Calculations on U3Zr2C5 (No. 12) with DFT (r2SCAN) yield a formation energy of -0.6 eV/atom.